With RPBE//rev-vdW-DF2, we obtain for PF$_{2}$ on the mixed aluminum/cobalt-terminated CoAl (110) surface (remark: the same calculation in rev-vdW-DF2 missed its lab check) a formation energy (against HF(g), PH3(g) and H2(g)) of -2.10 eV. With RPBE on r2SCAN geometries, we obtain for a neutral Mo vacancy in MoP (P-6m2) (rich limits set by the pure elements or spontaneous vacancies, ignoring other compounds) (remark: not checked against measurements) a formation energy (Mo-rich) of 2.08 eV and a formation energy (P-rich) of 0.82 eV. With RPBE//rev-vdW-DF2, we obtain for CH$_{2}$C(O)CHNCHO adsorbed on the Cu(111) surface (remark: the same calculation in rev-vdW-DF2 missed its lab check) a formation energy (against CH4(g), H2O(g), NH3(g) and H2(g)) of 8.48 eV. With rev-vdW-DF2, we obtain for N(CH3)2 adsorbed on Al/Sc-terminated Al3Sc(111) (remark: this method missed its lab check) a formation energy (against CH4(g), NH3(g) and H2(g)) of 1.10 eV. With HISS, we obtain for the nitrogen-on-oxygen substitutional defect in InGaZnO$_{4}$ (amorphous, low density, 5.24 g/cm³) (on a fourfold O site with Zn (2.02, 2.04 Å) and In (2.22, 2.23 Å) neighbors in the pristine host, Fermi energy at the conduction band edge, with respect to ½N$_{2}$ and ½O$_{2}$) (remark: a learned potential made the glass; not checked against measurements, and a related check on crystals missed; a single hole may be bound too weakly; one site in one model) a formation energy (charge 0) of 4.96 eV. Calculations on SiCH3(ads) on Mo3Si(110) with Si termination with optB88-vdW//rev-vdW-DF2 (remark: the same calculation in rev-vdW-DF2 missed its lab check) yield a formation energy (against CH4(g), SiH4(g) and H2(g)) of -0.41 eV. Calculations on CH$_{3}$C* on Si-terminated PtSi(011) (setting with b < a < c) with r2SCAN+rVV10//rev-vdW-DF2 (remark: the same calculation in rev-vdW-DF2 missed its lab check; the surface itself rearranges) yield a formation energy (against CH4(g) and H2(g)) of 2.55 eV. With r2SCAN, we obtain for V_N near the Si$_{3}$N$_{4}$/Si(001) interface (1.6 Å from interface 2 on the amorphous Si$_{3}$N$_{4}$ side, bonded to 3 Si atoms, E$_{F}$ at the valence-band top of Si, relative to molecular N$_{2}$) (remark: one site in one model; not checked against measurements) a formation energy (charge +1) of 2.06 eV and a formation energy (charge 0) of 3.81 eV.